Computed values

| formula | theory | remark | result |
|---|---|---|---|
| a-Co₄Hf | r2SCAN | a learned potential made the glass | density 10.74 g/cm³; mean coordination 12.5; mean bond length 2.632 Å; formation energy -0.0582 eV/atom |
| a-Co-Y-Si-B (15 at.% Y, 14 at.% Si and 6 at.% B, balance Co) | r2SCAN | a learned potential made the glass | density 6.969 g/cm³; mean coordination 11.7; mean bond length 2.636 Å; formation energy -0.131 eV/atom |
| amorphous Ge24Te40Se36 | r²SCAN+rVV10 | a learned potential made the glass | density 4.857 g/cm³; Young's modulus 17.1 GPa; mean coordination 2.52; mean bond length 2.531 Å; formation energy -0.0590 eV/atom |
| melt-quenched amorphous zirconium hafnium yttrium oxide (Zr₀.₅Hf₀.₂₅Y₀.₂₅O₁.₈₇₅) | r²SCAN+rVV10 | a learned potential made the glass | density 6.461 g/cm³; Young's modulus 135 GPa; mean coordination of the cations 6.57; mean bond length 2.177 Å; formation energy -3.74 eV/atom |
| amorphous Si47Al28Y25 oxide | a learned potential | - | density 3.183 g/cm³; number density 74.09 atoms/nm³; mean coordination of the cations 4.709 |
| amorphous Hf57Si23W20 oxide | r²SCAN+rVV10 | a learned potential made the glass | density 6.608 g/cm³; Young's modulus 74.6 GPa; mean coordination of the cations 5.40; mean bond length 1.965 Å; formation energy -3.15 eV/atom |
| melt-quenched amorphous Se-Ga (23 at.% Ga, balance Se) | r²SCAN+rVV10 | a learned potential made the glass | density 4.510 g/cm³; Young's modulus 20.4 GPa; mean bond length 2.406 Å; formation energy -0.288 eV/atom |
| amorphous Si65Al23B12 oxynitride with 65% N | r²SCAN+rVV10 | a learned potential made the glass | density 2.863 g/cm³; Young's modulus 186 GPa; mean coordination of the cations 3.96; mean bond length 1.726 Å; formation energy -1.69 eV/atom |
| melt-quenched amorphous lanthanum titanium hafnium niobium oxide (La₀.₃₈Ti₀.₃Hf₀.₁₇Nb₀.₁₅O₁.₈₈₅) | r²SCAN+rVV10 | a learned potential made the glass | density 6.017 g/cm³; Young's modulus 100 GPa; mean coordination of the cations 6.44; mean bond length 2.235 Å; formation energy -3.53 eV/atom |
| melt-quenched amorphous ZTO (Sn:Zn = 51:49) | r²SCAN+rVV10 | a learned potential made the glass | density 6.229 g/cm³; Young's modulus 118 GPa; mean coordination of the cations 5.15; mean bond length 2.038 Å; formation energy -1.69 eV/atom |
| melt-quenched amorphous aluminum zirconium tantalum oxide (Al₀.₅₂Zr₀.₄₁Ta₀.₀₇O₁.₇₇₅) | r²SCAN+rVV10 | a learned potential made the glass | density 4.745 g/cm³; Young's modulus 144 GPa; mean coordination of the cations 5.49; mean bond length 1.982 Å; formation energy -3.39 eV/atom |
| melt-quenched amorphous Se-Te-Sb (33 at.% Te and 27 at.% Sb, balance Se) | r²SCAN+rVV10 | a learned potential made the glass | density 5.482 g/cm³; Young's modulus 21.3 GPa; mean bond length 2.730 Å; formation energy -0.0674 eV/atom |
| amorphous Al55Ti45 oxide | r²SCAN+rVV10 | a learned potential made the glass | density 3.628 g/cm³; Young's modulus 154 GPa; mean coordination of the cations 5.19; mean bond length 1.884 Å; formation energy -3.26 eV/atom |
| melt-quenched amorphous tantalum hafnium oxide (Ta₀.₉₄Hf₀.₀₆O₂.₄₇) | r²SCAN+rVV10 | a learned potential made the glass | density 7.546 g/cm³; Young's modulus 96.8 GPa; mean coordination of the cations 5.72; mean bond length 1.972 Å; formation energy -3.05 eV/atom |
| melt-quenched amorphous niobium lanthanum germanium titanium oxide (Nb₀.₃₈La₀.₂₇Ge₀.₂₃Ti₀.₁₂O₂.₀₅₅) | r²SCAN+rVV10 | a learned potential made the glass | density 4.865 g/cm³; Young's modulus 70.8 GPa; mean coordination of the cations 5.87; mean bond length 2.129 Å; formation energy -2.92 eV/atom |
| amorphous W50Ca42B8 | r2SCAN | a learned potential made the glass | density 6.906 g/cm³; mean coordination 11.8; mean bond length 3.230 Å; formation energy 0.448 eV/atom |